First-principles data

Q: What does r²SCAN with spin–orbit coupling give for valence-band holes in Mo$_{2}$Ta$_{2}$O$_{11}$ (space group No. 166)?
A: The Seebeck coefficient at 600 K (doping 1e+18 per cm³) is 832 μV/K, the Seebeck coefficient at 600 K (doping 1e+19 per cm³) is 634 μV/K, the Seebeck coefficient at 600 K (doping 1e+20 per cm³) is 435 μV/K and the Seebeck coefficient at 600 K (doping 1e+21 per cm³) is 235 μV/K.

Task: estimate the HSE06 with spin–orbit coupling result for valence-band holes in Al$_{2}$CuAsSe$_{2}$ (space group No. 119).
Answer: Seebeck coefficient at 600 K (doping 1e+18 per cm³) 642 μV/K, Seebeck coefficient at 600 K (doping 1e+19 per cm³) 445 μV/K, Seebeck coefficient at 600 K (doping 1e+20 per cm³) 260 μV/K and Seebeck coefficient at 600 K (doping 1e+21 per cm³) 115 μV/K

Task: estimate the r²SCAN with spin–orbit coupling result for electrons as charge carriers in SnCaBa$_{2}$Te$_{4}$ (space group No. 10).
Answer: Seebeck coefficient at 600 K (doping 1e+18 per cm³) -591 μV/K, Seebeck coefficient at 600 K (doping 1e+19 per cm³) -394 μV/K, Seebeck coefficient at 600 K (doping 1e+20 per cm³) -205 μV/K and Seebeck coefficient at 600 K (doping 1e+21 per cm³) -71 μV/K

Q: What does r²SCAN with spin–orbit coupling give for electrons as charge carriers in Sb$_{2}$TeSe$_{2}$ (space group No. 166) (remark: The undoped crystal's own electrons and holes change the coefficient by 10 μV/K or more up to 10¹⁸ per cm³ at 600 K and up to 10¹⁹ at 900 K, and the second set's often at heavier doping and lower temperature too. Those values hang on the gap, and on giving electrons and holes the same relaxation time. r2SCAN usually makes a gap too narrow. HSE06 gives these bands a gap of 0.50 eV)?
A: The Seebeck coefficient at 600 K (doping 1e+18 per cm³) is -236 μV/K, the Seebeck coefficient at 600 K (doping 1e+19 per cm³) is -323 μV/K, the Seebeck coefficient at 600 K (doping 1e+20 per cm³) is -173 μV/K and the Seebeck coefficient at 600 K (doping 1e+21 per cm³) is -91 μV/K.

Task: estimate the r²SCAN with spin–orbit coupling result for holes in Ba2MgC6O6N6 (space group R-3) (remark: The holes are so heavy that they may hop rather than move in bands, which the calculation assumes).
Answer: Seebeck coefficient at 600 K (doping 1e+18 per cm³) 840 μV/K, Seebeck coefficient at 600 K (doping 1e+19 per cm³) 642 μV/K, Seebeck coefficient at 600 K (doping 1e+20 per cm³) 444 μV/K and Seebeck coefficient at 600 K (doping 1e+21 per cm³) 245 μV/K

Task: estimate the r²SCAN with spin–orbit coupling result for valence-band holes in molybdenite (MoS$_{2}$) (space group No. 194) (remark: The undoped crystal's own electrons and holes change the coefficient by 10 μV/K or more up to 10¹⁸ per cm³ at 900 K, and the second set's often at heavier doping and lower temperature too. Those values hang on the gap, and on giving electrons and holes the same relaxation time. r2SCAN usually makes a gap too narrow. HSE06 gives these bands a gap of 1.46 eV).
Answer: Seebeck coefficient at 600 K (doping 1e+18 per cm³) 546 μV/K, Seebeck coefficient at 600 K (doping 1e+19 per cm³) 349 μV/K, Seebeck coefficient at 600 K (doping 1e+20 per cm³) 168 μV/K and Seebeck coefficient at 600 K (doping 1e+21 per cm³) 46 μV/K

Q: What does r²SCAN with spin–orbit coupling give for electrons as charge carriers in TaLiO$_{3}$ (space group No. 2) (remark: The electrons are so heavy that they may hop rather than move in bands, which the calculation assumes)?
A: The Seebeck coefficient at 600 K (doping 1e+18 per cm³) is -832 μV/K, the Seebeck coefficient at 600 K (doping 1e+19 per cm³) is -634 μV/K, the Seebeck coefficient at 600 K (doping 1e+20 per cm³) is -436 μV/K and the Seebeck coefficient at 600 K (doping 1e+21 per cm³) is -235 μV/K.

Q: What does r²SCAN with spin–orbit coupling give for electrons in BaSr5S6 (space group C2/m)?
A: The Seebeck coefficient at 600 K (doping 1e+18 per cm³) is -588 μV/K, the Seebeck coefficient at 600 K (doping 1e+19 per cm³) is -391 μV/K, the Seebeck coefficient at 600 K (doping 1e+20 per cm³) is -201 μV/K and the Seebeck coefficient at 600 K (doping 1e+21 per cm³) is -58 μV/K.

Task: estimate the HSE06 with spin–orbit coupling result for valence-band holes in CuLaOTe (space group No. 129).
Answer: Seebeck coefficient at 600 K (doping 1e+18 per cm³) 537 μV/K, Seebeck coefficient at 600 K (doping 1e+19 per cm³) 342 μV/K, Seebeck coefficient at 600 K (doping 1e+20 per cm³) 169 μV/K and Seebeck coefficient at 600 K (doping 1e+21 per cm³) 66 μV/K

Q: What does r²SCAN with spin–orbit coupling give for valence-band holes in GaAgBaF$_{6}$ (space group No. 149) (remark: The holes are so heavy that they may hop rather than move in bands, which the calculation assumes)?
A: The Seebeck coefficient at 600 K (doping 1e+18 per cm³) is 866 μV/K, the Seebeck coefficient at 600 K (doping 1e+19 per cm³) is 667 μV/K, the Seebeck coefficient at 600 K (doping 1e+20 per cm³) is 469 μV/K and the Seebeck coefficient at 600 K (doping 1e+21 per cm³) is 269 μV/K.

Q: What does r²SCAN with spin–orbit coupling give for electrons as charge carriers in In$_{2}$AgAsS$_{2}$ (space group No. 119) (remark: The undoped crystal's own electrons and holes change the coefficient by 10 μV/K or more up to 10¹⁸ per cm³ at 600 K and up to 10¹⁹ at 900 K, and the second set's often at heavier doping and lower temperature too. Those values hang on the gap, and on giving electrons and holes the same relaxation time. r2SCAN usually makes a gap too narrow. HSE06 gives these bands a gap of 0.77 eV)?
A: The Seebeck coefficient at 600 K (doping 1e+18 per cm³) is -188 μV/K and the Seebeck coefficient at 600 K (doping 1e+19 per cm³) is -112 μV/K.

Q: What does HSE06 with spin–orbit coupling give for valence-band holes in sodalite-type Al$_{6}$Sr$_{4}$O$_{12}$Te (remark: The holes are so heavy that they may hop rather than move in bands, which the calculation assumes)?
A: The Seebeck coefficient at 600 K (doping 1e+18 per cm³) is 780 μV/K, the Seebeck coefficient at 600 K (doping 1e+19 per cm³) is 582 μV/K, the Seebeck coefficient at 600 K (doping 1e+20 per cm³) is 382 μV/K and the Seebeck coefficient at 600 K (doping 1e+21 per cm³) is 176 μV/K.

Q: What does r²SCAN with spin–orbit coupling give for electrons as charge carriers in β-AuSe (space group No. 12) (remark: The undoped crystal's own electrons and holes change the coefficient by 10 μV/K or more up to 10²⁰ per cm³ at 300 K, up to 10²⁰ at 600 K and up to 10²⁰ at 900 K, and the second set's often at heavier doping and lower temperature too. Those values hang on the overlap, and on giving electrons and holes the same relaxation time. r2SCAN can close a real gap. HSE06 gives these bands a gap of 0.15 eV)?
A: The Seebeck coefficient at 600 K (doping 1e+18 per cm³) is -33 μV/K, the Seebeck coefficient at 600 K (doping 1e+19 per cm³) is -38 μV/K, the Seebeck coefficient at 600 K (doping 1e+20 per cm³) is -77 μV/K and the Seebeck coefficient at 600 K (doping 1e+21 per cm³) is -40 μV/K.

Task: estimate the r²SCAN with spin–orbit coupling result for valence-band holes in Ag$_{2}$SiP$_{2}$ (space group No. 122) (remark: The undoped crystal's own electrons and holes change the coefficient by 10 μV/K or more up to 10¹⁸ per cm³ at 600 K and up to 10¹⁹ at 900 K, and the second set's often at heavier doping and lower temperature too. Those values, of which some even have their sign reversed, hang on the gap, and on giving electrons and holes the same relaxation time. r2SCAN usually makes a gap too narrow. HSE06 gives these bands a gap of 0.62 eV).
Answer: Seebeck coefficient at 600 K (doping 1e+18 per cm³) 233 μV/K, Seebeck coefficient at 600 K (doping 1e+19 per cm³) 236 μV/K, Seebeck coefficient at 600 K (doping 1e+20 per cm³) 102 μV/K and Seebeck coefficient at 600 K (doping 1e+21 per cm³) 82 μV/K

Task: estimate the r²SCAN with spin–orbit coupling result for holes in chalcopyrite BeSiN2 (space group I-42d).
Answer: Seebeck coefficient at 600 K (doping 1e+18 per cm³) 795 μV/K, Seebeck coefficient at 600 K (doping 1e+19 per cm³) 596 μV/K, Seebeck coefficient at 600 K (doping 1e+20 per cm³) 399 μV/K and Seebeck coefficient at 600 K (doping 1e+21 per cm³) 206 μV/K

Task: estimate the HSE06 with spin–orbit coupling result for valence-band holes in IO$_{2}$F (space group No. 19).
Answer: Seebeck coefficient at 600 K (doping 1e+18 per cm³) 747 μV/K, Seebeck coefficient at 600 K (doping 1e+19 per cm³) 549 μV/K, Seebeck coefficient at 600 K (doping 1e+20 per cm³) 352 μV/K and Seebeck coefficient at 600 K (doping 1e+21 per cm³) 163 μV/K